First-principles data

trigonal Te (space group P3221), (0001) surface, 11.9 Å film | DFT-PBEsol | electron affinity 5.1 eV; vs experiment: Te (P3121): electron affinity 4.6 eV